PBE0-D3(BJ)//ωB97X-D3(BJ) run on electron-induced dipolar dissociation of gaseous Al(O)H into O⁻ and AlH⁺ (remark: not checked against measurements) finished: minimum energy thermochemically required for the reaction at 0 K = 11.78 eV
PBE0-D3(BJ)//ωB97X-D3(BJ) run on gas-phase dissociative electron attachment e⁻ + WF5(OtBu) → WF5 + OtBu⁻ (remark: not checked against measurements) finished: minimum energy thermochemically required for the reaction at 0 K = 2.36 eV
PBE0-D3(BJ)//ωB97X-D3(BJ) run on gas-phase dissociative ionization e⁻ + Si(NMe2)2(OH) → Si(NMe2)2 + OH⁺ + 2 e⁻ (remark: not checked against measurements) finished: minimum energy thermochemically required for the reaction at 0 K = 16.43 eV
r²SCAN-D4//ωB97X-D3(BJ) run on the gas-phase dissociative ionization e⁻ + SeOCl2 → SeOCl + Cl⁺ + 2 e⁻ (remark: not checked against measurements) finished: minimum energy thermochemically required for the reaction at 0 K = 15.30 eV
r²SCAN-D4//ωB97X-D3(BJ) run on gas-phase dissociative electron attachment e⁻ + SiHMe2Cl → SiMe2Cl + H⁻ (remark: not checked against measurements) finished: minimum energy thermochemically required for the reaction at 0 K = 3.09 eV
r²SCAN-D4//ωB97X-D3(BJ) run on BH2⁻ formation by electron attachment to gas-phase BH3 with loss of a neutral hydrogen atom (remark: not checked against measurements; a ground state's spin is unsure) finished: minimum energy thermochemically required for the reaction at 0 K = 3.80 eV
B2GP-PLYP-D3(BJ)//ωB97X-D3(BJ) run on I⁺ fragment ion production via e⁻ + VI4 → VI3 + I⁺ + 2e⁻ in the gas phase (remark: not checked against measurements; includes a large, rough spin-orbit shift; an electronic state is unsure) finished: minimum energy thermochemically required for the reaction at 0 K = 12.88 eV
CCSD(T)//ωB97X-D3(BJ) run on the gas-phase dissociative electron attachment e⁻ + SnH2(NH2) → SnH(NH2)⁻ + H (remark: not checked against measurements) finished: minimum energy thermochemically required for the reaction at 0 K = 0.93 eV